DFT results

rev-vdW-DF2//r2SCAN+rVV10 run on bulk InF₃ crystal in R-3c, etch reaction InF3(s) + 2 N2H4(g) → InF3(N2H4)2(g) (remark: only r2SCAN+rVV10 has a lab check's verdict) finished: overall energy of reaction per atom etched = 0.32 eV